{"compound": "wurtzite GaN", "space_group": "P63mc", "system": "Mn on Ga's site next to a vacancy of N, charge +2, spin 3/2, about Cs symmetry, nucleus: Mn with 3 N at 1.90 to 1.91 Å, part of the defect and with the most spin", "method": "r2SCAN on HSE06 geometries", "remark": "not checked against measurements; may be spin-contaminated", "e²Qq/h (⁵⁵Mn) [MHz]": -84.2}
{"compound": "amorphous In-Zn mixed oxide with a molar In-to-Zn ratio of 5:1", "system": "In atom (bonded to 5 O; 3.92 Å from the defect) at interstitial H (charge -1; as a hydroxyl; nearest metals In at 2.5 Å, In at 2.5 Å, In at 2.6 Å, In at 2.9 Å and In at 2.9 Å)", "method": "HSE06 on r2SCAN geometries", "remark": "such values missed their lab check, which had only other elements; a learned potential made the glass; the structure isn't a minimum in HSE06; it may ionize in a larger cell; metals trap two of the electrons, and in HSE06 such forms are almost never as stable as charge +1; includes a lasting rearrangement of the glass", "quadrupole coupling constant C_Q of ¹¹⁵In [MHz]": 169}